{"compound": "GaAsO4", "space_group": "I41md", "experiment": "GaAsO4 (hexagonal, P3121): density = 4.2 g/cm³ (calculated from X-ray cell)", "method": "r2SCAN", "ρ [g/cm^3]": 6.05, "decomposition energy ΔE_d (compound minus competing phases) [meV atom⁻¹]": 54, "cohesion energy [eV/atom]": 4.44}
{"compound": "Mg2RhIrIn2(110) surface", "space_group": "P42/nnm", "method": "LDA", "γ_surf [J/m^2]": 1.27}
{"compound": "Cs2Cu2SnSe4", "space_group": "Ibam", "method": "HSE06", "formation energy from the elements [eV/atom]": -0.78}
{"compound": "Sc2ZrN3", "space_group": "Immm", "method": "r2SCAN+rVV10", "absolute reflectance anisotropy between polarizations at 633 nm [points]": 23}
{"compound": "Na2As", "space_group": "P-62m", "method": "r2SCAN", "volume [Å3/atom]": 22.2}
{"compound": "Sm2CuFeO6", "space_group": "P21/c", "method": "r2SCAN+U", "remark": "4f moments left out", "net spin moment [Bohr magnetons per atom]": 0.30}
{"compound": "WMo2Se2S4", "space_group": "P3m1", "system": "carriers: holes", "method": "a thermal average over PBEsol's bands (fitted to HSE06's, with spin-orbit coupling)", "conductivity effective mass of holes from the HSE06 band structure [m0]": 0.662}
{"compound": "ZnBe3Se4", "space_group": "I-42m", "system": "temperature: 300", "method": "Boltzmann equation in r2SCAN", "average lattice thermal conductivity at room temperature from the Boltzmann transport equation with r2SCAN [W/(m K)]": 25.88, "lowest directional κ_L at room temperature (r2SCAN) [W/(m K)]": 25.4, "κ_L,max/κ_L,min at room temperature (r2SCAN, BTE)": 1.03, "mean ratio of phonon line width to phonon frequency at room temperature (DFT-BTE, r2SCAN) [%]": 0.47, "ratio of coherence conductivity κ_c to total lattice thermal conductivity κ_L at room temperature (BTE with the r2SCAN functional) [%]": 0.55}
{"compound": "ZnAs2(11-1) surface", "space_group": "C2/c", "method": "r2SCAN", "γ_surf [J/m^2]": 0.50}
{"compound": "BeCd2ZnAs8(001) surface", "space_group": "C222", "method": "r2SCAN+rVV10", "remark": "may be polar", "γ_surf [J/m^2]": 0.99}
{"compound": "GeSi2O6(103) surface", "space_group": "P43212", "method": "r2SCAN", "γ_surf [J/m^2]": 1.54}
{"compound": "RaZnCl2F2", "space_group": "Cmc21", "method": "r2SCAN", "calculated smallest direct gap [eV]": 4.83}
{"compound": "PoO(SeO3)", "space_group": "Pmc21", "method": "HSE06, on the structure from r2SCAN+rVV10", "HSE06 electronic dielectric constant": 4.68}
{"compound": "CdZnGeSe4", "space_group": "I-4", "method": "TASK", "TASK-calculated energy separation between the lowest direct gap and the fundamental gap [eV]": 0.00}
{"compound": "Ir2Si3Te3", "space_group": "R-3", "method": "r2SCAN", "net spin moment [Bohr magnetons per atom]": 0.00}
{"compound": "PbBi6O12", "space_group": "P-1", "method": "r2SCAN", "r2SCAN Boltzmann-transport lattice thermal conductivity κ_l along the best-conducting direction at room temperature [W/(m K)]": 1.22}